Calculations on the (10$\bar{1}$0) surface plane of PtSeTe in #164 (10.2 Å film) with PBE yield an E$_{vac}$ − E$_{F}$ of 4.9 eV.
With optB86b-vdW, we obtain for the (11-20) surface of MoP in P-6m2 (6.5 Å film) an E$_{vac}$ − E$_{F}$ of 4.8 eV.
Calculations on the (100) surface plane of Os$_{4}$Cd$_{3}$Si$_{3}$ in #12 (14.0 Å film) with r2SCAN yield an E$_{vac}$ − E$_{F}$ of 3.8 eV.
With optB86b-vdW, we obtain for a (110) film of MnCoAl2 (about 8 Å thick) an E$_{vac}$ − E$_{F}$ of 4.8 eV.
Calculations on the (11$\bar{2}$0) surface plane of PdNi in #166 (6.6 Å film) with PBEsol yield an E$_{vac}$ − E$_{F}$ of 4.6 eV.
Calculations on the (100) surface plane of Mn$_{2}$Al$_{5}$ in #127 (4.4 Å film) with PBE yield an E$_{vac}$ − E$_{F}$ of 4.1 eV.
With MS2, we obtain for the (100) surface plane of TiGeSi in #43 (7.3 Å film) an E$_{vac}$ − E$_{F}$ of 4.0 eV.
Calculations on the (11$\bar{2}$0) surface plane of MoRu in #187 (5.5 Å film) with PBE yield an E$_{vac}$ − E$_{F}$ of 4.4 eV.
Calculations on the (010) surface plane of Pd$_{2}$GeSi in #26 (18.5 Å film) with PBE+rVV10L yield an E$_{vac}$ − E$_{F}$ of 4.4 eV.
Calculations on a freestanding sheet of TaSnSe$_{4}$ in #10 (4 layers) with PBE+D3(BJ) yield an E$_{vac}$ − E$_{F}$ of 5.3 eV.
With PBEsol, we obtain for the (100) surface of LaNi2Ge2 in I4/mmm (8.3 Å film) an E$_{vac}$ − E$_{F}$ of 4.0 eV.
With r2SCAN, we obtain for the (100) surface plane of Sr$_{2}$Ca$_{2}$Bi$_{2}$O in #44 (7.2 Å film) an E$_{vac}$ − E$_{F}$ of 3.3 eV.
With revPBE, we obtain for the (111) surface plane of beta-cobalt (4.0 Å film) an E$_{vac}$ − E$_{F}$ of 4.6 eV. In the lab, Co (fcc, Fm-3m) shows a work function of 5 eV.
With WC, we obtain for a freestanding sheet of niobium disulfide an E$_{vac}$ − E$_{F}$ of 6.1 eV.
With PBE+D3(BJ), we obtain for a freestanding sheet of Ge$_{2}$P$_{2}$Te in #164 (2 layers) an E$_{vac}$ − E$_{F}$ of 5.0 eV.
With PBE, we obtain for the (001) surface plane of iron diantimonide in #58 (4.7 Å film) (remark: doubtful) an E$_{vac}$ − E$_{F}$ of 4.1 eV.
With PBEsol, we obtain for the (010) surface plane of TiNbSi$_{4}$ in #11 (7.1 Å film) an E$_{vac}$ − E$_{F}$ of 4.4 eV.
With LDA, we obtain for the (11$\bar{2}$0) surface plane of WC-type vanadium nitride in #187 (9.5 Å film) an E$_{vac}$ − E$_{F}$ of 4.5 eV. When VN (Fm-3m) is measured, the work function is 3.56 eV.
Calculations on the (110) surface plane of tetragonal lanthanum dicarbide (16.8 Å film) with PBE yield an E$_{vac}$ − E$_{F}$ of 2.4 eV.
With PBEsol, we obtain for the (001) surface plane of B27 titanium monosilicide (5.0 Å film) an E$_{vac}$ − E$_{F}$ of 4.4 eV.
With r2SCAN, we obtain for the (100) surface plane of Sr$_{2}$Pt$_{2}$Cd in #71 (9.1 Å film) an E$_{vac}$ − E$_{F}$ of 3.0 eV.
Calculations on a freestanding sheet of zirconium ditelluride with PBEsol yield an E$_{vac}$ − E$_{F}$ of 5.0 eV.
Calculations on a freestanding sheet of TaMoSe$_{4}$ with r2SCAN yield an E$_{vac}$ − E$_{F}$ of 5.6 eV.
With revPBE+D3, we obtain for a lead substitutional on aluminum (next to 1 Al and 3 Te) in a sheet of Al$_{2}$TeSe (1 in 18) (remark: doubtful) an E$_{vac}$ − E$_{F}$ of 3.8 eV.
With r2SCAN, we obtain for the (010) surface plane of YNiC$_{2}$ in #38 (4.5 Å film) an E$_{vac}$ − E$_{F}$ of 4.0 eV.
Calculations on the (110) surface plane of Mn$_{2}$CoPd in #123 (4.1 Å film) with vdW-DF2 yield an E$_{vac}$ − E$_{F}$ of 4.6 eV.
With PBE, we obtain for the (100) surface of WMoGe2Si2 in C2/m (12.1 Å film) an E$_{vac}$ − E$_{F}$ of 4.5 eV.
With PBE, we obtain for the (110) surface plane of titanium nitride (4.5 Å film) an E$_{vac}$ − E$_{F}$ of 3.2 eV. As measured, TiN (Fm-3m) has a work function of 3.74 eV (approximate value).
With LDA, we obtain for the (100) surface of PtNiSi2 in Pmn21 (5.2 Å film) an E$_{vac}$ − E$_{F}$ of 4.8 eV.
With PBEsol, we obtain for an antimony substitutional on tellurium in a sheet of ScTeI (25% Sb) (remark: doubtful) an E$_{vac}$ − E$_{F}$ of 5.4 eV.
With PBEsol, we obtain for a (100)-oriented slab of TaW (about 11 Å thick, with Ru for the outermost W) an E$_{vac}$ − E$_{F}$ of 4.1 eV.
With LDA, we obtain for a freestanding sheet of CuSnO$_{2}$ in #99 (3 layers) (remark: doubtful) an E$_{vac}$ − E$_{F}$ of 5.5 eV.